Compound & System & Method & Remark & Defect passivation energy with chemical potentials set by Br$_2$ molecules (Fermi energy at Si midgap, negative if exothermic) [eV] & ΔE$_{rxn}$ for passivation (HBr in, 1/2 H$_2$ out, E$_F$ at Si midgap, neg. = exothermic) [eV] \\
\hline
SiO2 on Si(001) & Si dangling bond (backed by three Si, a model of the Pb1 centre) with added Br near the interface, 0.7 Å into the Si from interface 2 & r²SCAN & one site in one model; the site was built around H, so may be tight; a lower structure may be missing; not checked against measurements & -1.83 & -1.30 \\